Computed values

At the r2SCAN level, MoHfSb4 [No. 8] shows an atomic volume of 23.1 Å³/atom.
According to r2SCAN+rVV10, K3VS4 [Pnma] has a dE_g/dP of -9.3 meV/GPa, a calculated derivative of the band gap with respect to ln V of 0.21 eV, a calculated dE_g^dir/d ln V of 0.21 eV and a bulk modulus of 22.8 GPa.
At the r2SCAN+rVV10 level, C14H10Br2Cu2N4 [No. 14] shows a minimum carbon–hydrogen bond distance d_min of 1.08 Å, a minimum carbon–nitrogen bond distance d_min of 1.33 Å, a NN C–C separation of 1.38 Å, a minimum copper–nitrogen bond distance d_min of 1.93 Å and a minimum copper–bromine bond distance d_min of 2.41 Å.
At the r2SCAN+rVV10 level, Bi2La4PSe [No. 10] shows a mean Bader charge on lanthanum atoms of 1.59 e, a mean Bader charge on bismuth atoms of -1.55 e, a mean Bader charge on phosphorus atoms of -1.82 e and a mean Bader charge on selenium atoms of -1.44 e.
At the r2SCAN+U level, Mn4La3SrO12 [No. 229] shows an unscreened Drude ħω_p of 3.45 eV, a lowest plasmon energy ħω_pl of 10.79 eV, a solar absorptance of an opaque sample of 68 %, a T_lum (film thickness 10 nm) of 78 % and an average imaginary part of the interband relative permittivity (800–2500 nm) of 2.9.
According to r2SCAN+rVV10 shifted to the HSE06 gap, ZnTl2Br3Cl [No. 11] has a refractive index n_b at 589 nm of 2.08, a refractive index at 589 nm nearly normal to the bc plane of 2.10 and a n (λ = 589 nm, E at 3° to c) of 2.17.
According to r2SCAN, Rb3(AsF6)F [P4/mbm] has a mean Bader charge on rubidium atoms of 0.91 e, a mean Bader charge on arsenic atoms of 2.53 e and a mean Bader charge on fluorine atoms of -0.75 e.
At the r2SCAN+rVV10 level, Pb2US4 [Pbam] shows a U-projected spin moment magnitude from a calculation with spin-orbit coupling of 1.79 μB and a total spin magnetic moment with spin-orbit coupling of 1.90 μB per formula unit.